Calculated properties

compound, case, theory, r(Ge–N_leaving) [Å], imaginary-mode frequency νi (magnitude) [1/cm]
third transition state in the aqueous cleavage of the Ge-N bond of GeF3-NH2 (a cluster model of the oxidised surface of a nitride of Ge) by water, "3 further explicit waters, in pure water, associative path; at this point: 2 H transfers", B3LYP-D4/C-PCM, 1.853, 454